DFT results

When CsCuCl3 (P-3) is calculated with r²SCAN+rVV10, the volumetric mass density is 2.06 g/cc, the energy above the convex hull of competing phases is 131 meV/atom and the energy of cohesion is 3.12 eV per atom. We ran DFT-r2SCAN on BaIn2Po4 (Cccm) and found that its calculated E_gap is 0.76 eV.